Computed values

According to r2SCAN on r2SCAN+rVV10 geometries, a surface Ru atom (bonded to 9 Ru, and to O of the adsorbate; 1.2 Å below the adsorbate-free surface's top heavy atom) beside intact adsorbed Si(nPr)(OMe)3 on Ru(0001) with a quarter monolayer of atomic oxygen adsorbed at hcp hollows in a (2×2) arrangement (coverage = 0.57/nm2) has a Bader atomic charge q(Ru) in the electronic ground state of 0.12 e and a final-state Bader charge of Ru, including the core-hole charge of -0.16 e.

At the harmonic transition-state theory on rev-vdW-DF2 level, C2H6* → C2H5* + H* on Si-terminated HfSi(210) (b < c < a) (remark: this method missed its lab check on barriers) shows a log10(k_1/s⁻¹), forward step, T = 200 °C of 2.5, a log10(k_1/s⁻¹), forward step, T = 300 °C of 4.2, a log10(k_1/s⁻¹), forward step, T = 400 °C of 5.4, a log10 k_b (s⁻¹ per site, unit coverages) at 300 °C of 9.5 and a log10 of the reactive sticking coefficient at 300 °C of -7.3.

At the r2SCAN meta-GGA level, an O atom (bonded to 1 In and 2 Zn; 3.06 Å from the defect) at an O vacancy (charge +2; the missing O was bonded to 2 In and 2 Zn; nearest metals Zn at 2.1 Å, In at 2.2 Å, In at 2.4 Å, Zn at 3.1 Å and In at 3.8 Å) in a-In–Ga–Zn–O with cation ratio In:Ga:Zn = 3:1:1 (remark: not checked against measurements; a learned potential made the glass; without the cell's charged background, about 0.2 eV higher per unit of positive charge; with the core hole its sign may differ) shows an initial-state O 1s binding energy relative to the average for oxygen in the defect-free film of 0.65 eV and an initial-state O 1s core-level binding energy shift relative to the same atom in the defect-free structure of 0.82 eV.

According to r2SCAN+rVV10, the reaction Ge-O-H* + SiMe3(NMe2) → Ge-O-SiMe3* + HNMe2 (next cycle's ligand exchange; following O-H* + GeCl4 → O-GeCl3* + HCl and then O-GeCl3* + H2O → O-GeCl2(OH)* + HCl and then O-GeCl2(OH)* + H2O → O-GeCl(OH)2* + HCl and then O-GeCl(OH)2* + H2O → O-Ge(OH)3* + HCl; the grafted Ge is bonded to one O of the surface) on OH-terminated α-cristobalite SiO2(101) with 4.9 OH nm⁻² as single silanols (lateral cell size 1.63 nm²) (remark: this method missed its lab check on barriers) has an E(TS) − E(adsorbed reactants) of 0.59 eV, an energy of the transition state with respect to the infinitely separated reactants of -0.40 eV and a reverse barrier from the adsorbed products of 0.97 eV.

At the transition-state theory with Eckart tunneling on PW6B95-D3(BJ)//ωB97X-D3(BJ) level, the homogeneous gas-phase protolytic reaction between Ta(CH3O)2Br3 and CH3OH producing Ta(CH3O)3Br2 and HBr (remark: the same calculation in ωB97M-V missed its lab check on rates) shows a common logarithm of the high-pressure limiting rate coefficient in cm³ molecule⁻¹ s⁻¹ at 100 °C of -15.2, a common logarithm of the high-pressure limiting rate coefficient in cm³ molecule⁻¹ s⁻¹ at 200 °C of -15.1, a common logarithm of the high-pressure limiting rate coefficient in cm³ molecule⁻¹ s⁻¹ at 300 °C of -15.0 and a common logarithm of the high-pressure limiting rate coefficient in cm³ molecule⁻¹ s⁻¹ at 400 °C of -14.9.

At the r2SCAN+rVV10//rev-vdW-DF2 level, the reaction Ru(chd)(CO)3(g) + Al(CH3)3(g) → RuAl(s) + C6H6(g) + 1/4 C2H4(g) + 3 CO(g) + 5/2 CH4(g) (chd: 1,3-cyclohexadiene) (remark: this method missed its lab check, putting depositions too far uphill) shows a ZPE-uncorrected reaction energy (electronic energies only) of -0.03 eV, a reaction free energy ΔG(T = 200 °C, p_i = 1 bar for each gas) of -3.04 eV, a reaction free energy ΔG(T = 300 °C, p_i = 1 bar for each gas) of -3.62 eV and a reaction free energy ΔG(T = 400 °C, p_i = 1 bar for each gas) of -4.19 eV.

According to binary-encounter-Bethe (BEB) theory on G0W0 levels//ωB97X-D3(BJ), gaseous Si(SiMe3)Cl2 (name: dichloro(trimethylsilyl)silicon) (remark: not checked against measurements) has an ionization rate constant K_iz for Maxwellian electrons at T_e = 2 eV of 7e-16 m³/s, an ionization rate constant K_iz for Maxwellian electrons at T_e = 3 eV of 5.4e-15 m³/s, an ionization rate constant K_iz for Maxwellian electrons at T_e = 5 eV of 3.4e-14 m³/s and an ionization rate constant K_iz for Maxwellian electrons at T_e = 10 eV of 1.7e-13 m³/s.

According to HSE06 on r2SCAN geometries, In2O3 (Ia-3) doped on O sites at an atomic ratio S/(S + O) = 4.17% (1.9×10²¹ cm⁻³) (neutral dopants on a regular lattice, r2SCAN cell of the dopant-free crystal, SOC off) (remark: not checked against measurements; other states lie between the host-like edges) has a calculated energy gap between the highest occupied and lowest unoccupied bands of the doped cell on the k-point mesh of 2.222 eV.